DFT results

gaseous TaCl5(py)⁺, doublet, cation of: pentachloro(pyridine)tantalum
functional: ωB97X-D3(BJ)
net Hirshfeld charge on the Ta atom: 0.60 e
least positive Hirshfeld partial charge among the chlorine atoms: -0.02 e
most positive Hirshfeld charge on a single Cl atom: 0.05 e
Hirshfeld charge on the pyridine ligand: 0.36 e
Hirshfeld spin population ρ_spin(Ta): 0.01
lowest Hirshfeld spin population (N_α − N_β) on one Cl atom: 0.00

gaseous TaCl2(OEt)⁺, doublet, cation of: dichloro(ethoxo)tantalum
functional: ωB97X-D3(BJ)
net Hirshfeld charge on the Ta atom: 0.88 e
charge on each chlorine atom by Hirshfeld partitioning: 0.00 e
Hirshfeld charge on the ethoxy ligand: 0.13 e
Hirshfeld spin population ρ_spin(Ta): 0.98
Hirshfeld spin density on each chlorine atom: 0.01
spin population on the ethoxido ligand from Hirshfeld analysis: 0.00

gaseous TaCl2⁺, triplet, cation of: tantalum dichloride
functional: ωB97X-D3(BJ)
net Hirshfeld charge on the Ta atom: 0.92 e
charge on each chlorine atom by Hirshfeld partitioning: 0.04 e
Hirshfeld spin population ρ_spin(Ta): 1.93
Hirshfeld spin density on each chlorine atom: 0.04

gaseous Ta(OEt)3⁺, doublet, cation of: triethoxotantalum
functional: ωB97X-D3(BJ)
net Hirshfeld charge on the Ta atom: 0.93 e
Hirshfeld charge on each ethoxo ligand: 0.02 e
Hirshfeld spin population ρ_spin(Ta): 0.98
Hirshfeld spin population on each ethoxo ligand: 0.01

gaseous TaO(OH)2, name: dihydroxooxotantalum
functional: ωB97X-D3(BJ)
net Hirshfeld charge on the Ta atom: 0.75 e
Hirshfeld (stockholder) charge of the terminal O directly attached to the central Ta: -0.43 e
Hirshfeld (stockholder) charge on each hydroxo group: -0.16 e
Hirshfeld spin population ρ_spin(Ta): 0.98
unpaired spin population on the terminal O of the central Ta from Hirshfeld analysis: 0.00
Hirshfeld N_α − N_β for each hydroxo ligand: 0.01

gaseous Ta(NEt)H3⁺, doublet, cation of: (ethylimido)trihydridotantalum
functional: ωB97X-D3(BJ)
net Hirshfeld charge on the Ta atom: 0.97 e
Hirshfeld charge on the ethylimido ligand: 0.25 e
Hirshfeld charge q per single-atom H ligand on the central Ta: -0.07 e
Hirshfeld spin population ρ_spin(Ta): 0.14
Hirshfeld spin population on the ethylimido ligand: 0.83
Hirshfeld ρ_s per terminal H at the central Ta: 0

gaseous Ta(O)Me3⁺, doublet, cation of: trimethyloxotantalum
functional: ωB97X-D3(BJ)
net Hirshfeld charge on the Ta atom: 0.90 e
net Hirshfeld charge on the O atom: -0.30 e
least positive methyl ligand charge (Hirshfeld): 0.02 e
q_max (Hirshfeld, single CH3 ligand): 0.36 e
Hirshfeld spin population ρ_spin(Ta): 0.18
Hirshfeld spin population ρ_spin(O): 0.03

gaseous TaCl4(NEtMe)⁺, doublet, cation of: tetrachloro(ethylmethylamido)tantalum
functional: ωB97X-D3(BJ)
remark: the ion is at best metastable
net Hirshfeld charge on the Ta atom: 0.66 e
least positive Hirshfeld partial charge among the chlorine atoms: -0.07 e
most positive Hirshfeld charge on a single Cl atom: 0.00 e
Hirshfeld charge on the NEtMe ligand: 0.48 e
Hirshfeld spin population ρ_spin(Ta): -0.01
lowest Hirshfeld spin population (N_α − N_β) on one Cl atom: 0.00

gaseous TaF5(py), name: pentafluoro(pyridine)tantalum
functional: ωB97X-D3(BJ)
net Hirshfeld charge on the Ta atom: 0.86 e
least positive Hirshfeld partial charge among the fluorine atoms: -0.24 e
most positive Hirshfeld charge on a single F atom: -0.21 e
Hirshfeld charge on the pyridine ligand: 0.32 e

gaseous TaF2Cl2⁻, singlet, anion of: dichlorodifluorotantalum
functional: ωB97X-D3(BJ)
net Hirshfeld charge on the Ta atom: 0.21 e
charge on each fluorine atom by Hirshfeld partitioning: -0.29 e
charge on each chlorine atom by Hirshfeld partitioning: -0.32 e

gaseous TaH⁺, quartet, cation of: tantalum monohydride
functional: ωB97X-D3(BJ)
net Hirshfeld charge on the Ta atom: 1.05 e
net Hirshfeld charge on the H atom: -0.05 e
Hirshfeld spin population ρ_spin(Ta): 2.99
Hirshfeld spin population ρ_spin(H): 0.01

gaseous TaCl5(NMe3), name: pentachloro(trimethylamine)tantalum
functional: ωB97X-D3(BJ)
net Hirshfeld charge on the Ta atom: 0.57 e
least positive Hirshfeld partial charge among the chlorine atoms: -0.16 e
most positive Hirshfeld charge on a single Cl atom: -0.11 e
Hirshfeld charge on the trimethylamine ligand: 0.20 e

gaseous Ta(NMe2)2⁺, singlet, cation of: bis(dimethylamido)tantalum
functional: ωB97X-D3(BJ)
remark: a ground state's spin is unsure
net Hirshfeld charge on the Ta atom: 0.66 e
sum of Hirshfeld atomic charges within each NMe2 ligand: 0.17 e

gaseous TaCl3⁺, doublet, cation of: tantalum trichloride
functional: ωB97X-D3(BJ)
net Hirshfeld charge on the Ta atom: 0.83 e
charge on each chlorine atom by Hirshfeld partitioning: 0.06 e
Hirshfeld spin population ρ_spin(Ta): 0.99
Hirshfeld spin density on each chlorine atom: 0.00

gaseous TaCl5(OH2), name: aquapentachlorotantalum
functional: ωB97X-D3(BJ)
net Hirshfeld charge on the Ta atom: 0.56 e
least positive Hirshfeld partial charge among the chlorine atoms: -0.20 e
most positive Hirshfeld charge on a single Cl atom: -0.08 e
Hirshfeld charge on the aqua ligand: 0.23 e

gaseous TaO2I⁻, doublet, anion of: iododioxotantalum
functional: ωB97X-D3(BJ)
net Hirshfeld charge on the Ta atom: 0.37 e
charge on each oxygen atom by Hirshfeld partitioning: -0.52 e
net Hirshfeld charge on the I atom: -0.32 e
Hirshfeld spin population ρ_spin(Ta): 0.97
Hirshfeld spin density on each oxygen atom: 0.00
Hirshfeld spin population ρ_spin(I): 0.03

gaseous Ta(NEt)F3, name: (ethylimido)trifluorotantalum
functional: ωB97X-D3(BJ)
net Hirshfeld charge on the Ta atom: 0.93 e
Hirshfeld charge on the ethylimido ligand: -0.23 e
charge on each fluorine atom by Hirshfeld partitioning: -0.23 e

gaseous TaPhF4⁺, doublet, cation of: tetrafluoro(phenyl)tantalum
functional: ωB97X-D3(BJ)
net Hirshfeld charge on the Ta atom: 1.01 e
Hirshfeld charge on the phenyl ligand: 0.71 e
least positive Hirshfeld partial charge among the fluorine atoms: -0.20 e
most positive Hirshfeld charge on a single F atom: -0.16 e
Hirshfeld spin population ρ_spin(Ta): 0.00
Hirshfeld spin population on the phenyl ligand: 1.01

gaseous Ta(O)Me3⁻, doublet, anion of: trimethyloxotantalum
functional: ωB97X-D3(BJ)
net Hirshfeld charge on the Ta atom: 0.48 e
net Hirshfeld charge on the O atom: -0.52 e
least positive methyl ligand charge (Hirshfeld): -0.33 e
q_max (Hirshfeld, single CH3 ligand): -0.31 e
Hirshfeld spin population ρ_spin(Ta): 0.81
Hirshfeld spin population ρ_spin(O): 0.00

gaseous Ta(OH)3⁺, doublet, cation of: trihydroxotantalum
functional: ωB97X-D3(BJ)
net Hirshfeld charge on the Ta atom: 1.06 e
Hirshfeld (stockholder) charge on each hydroxo group: -0.02 e
Hirshfeld spin population ρ_spin(Ta): 0.98
Hirshfeld N_α − N_β for each hydroxo ligand: 0.01

gaseous TaHCl⁺, triplet, cation of: chlorohydridotantalum
functional: ωB97X-D3(BJ)
net Hirshfeld charge on the Ta atom: 0.98 e
net Hirshfeld charge on the H atom: -0.06 e
net Hirshfeld charge on the Cl atom: 0.08 e
Hirshfeld spin population ρ_spin(Ta): 1.96
Hirshfeld spin population ρ_spin(H): 0.01
Hirshfeld spin population ρ_spin(Cl): 0.02

gaseous Ta(NEtMe)2⁻, triplet, anion of: bis(ethylmethylamido)tantalum
functional: ωB97X-D3(BJ)
remark: a ground state's spin is unsure
net Hirshfeld charge on the Ta atom: -0.21 e
Hirshfeld charge on each ethylmethylamido ligand: -0.40 e
Hirshfeld spin population ρ_spin(Ta): 1.91
Hirshfeld spin population on each ethylmethylamido ligand: 0.05

gaseous TaO(NH2)3, name: triamidooxotantalum
functional: ωB97X-D3(BJ)
net Hirshfeld charge on the Ta atom: 0.78 e
net Hirshfeld charge on the O atom: -0.42 e
partial charge carried by each NH₂ moiety in the Hirshfeld scheme: -0.12 e

gaseous Ta(NtBu)Cl, name: (tert-butylimido)chlorotantalum
functional: ωB97X-D3(BJ)
net Hirshfeld charge on the Ta atom: 0.40 e
Hirshfeld charge of the tert-butylimido group: -0.21 e
net Hirshfeld charge on the Cl atom: -0.19 e